r2SCAN run on Mn-Ga compound Mn3Ga in Pm, +0.75% (001) biaxial strain finished: magnetization M = 0.0 μB/atom; vs lab value: unstrained Mn3Ga (D022, I4/mmm): saturation moment per atom 0.26 μB